When the point defect Tm_La in La₂O₂Se (lanthanum oxyselenide) (No. 164) is calculated with HSE (remark: further charges may be stable; 4f levels left out), the charge-state transition level (-/0) referenced to the VBM is 3.21 eV and the charge-state transition level (-/0) under the CBM is 0.17 eV.

When the point defect Re_Mo in ordered W₀.₈₇₅Mo₀.₁₂₅Se₂ (No. 187) is calculated with r²SCAN+rVV10 with HSE06 band edges, the emission FWHM at 300 K for hole capture in charge state 0 is 0.24 eV.